First-principles data

[ωB97X-D3(BJ)] gaseous Ru(CO)3(tBu-dad)⁺, doublet, cation of: tricarbonyl(1,4-di-tert-butyl-1,4-diazabutadiene)ruthenium: zero-point vibrational energy (ZPVE) = 8.696 eV
[ωB97X-D3(BJ)] gaseous B(OEt)⁺, doublet, cation of: ethoxoboron: zero-point vibrational energy (ZPVE) = 1.982 eV
[ωB97X-D3(BJ)] gaseous Hf(NCO)4⁻, doublet, anion of: tetrakis(isocyanato)hafnium: zero-point vibrational energy (ZPVE) = 1.399 eV
[ωB97X-D3(BJ)] gaseous GeF3(OH)⁻, doublet, anion of: trifluoro(hydroxy)germane: zero-point vibrational energy (ZPVE) = 0.535 eV, min. harmonic vib. freq. = 146 cm-1, highest harmonic frequency ω_max = 3877 cm-1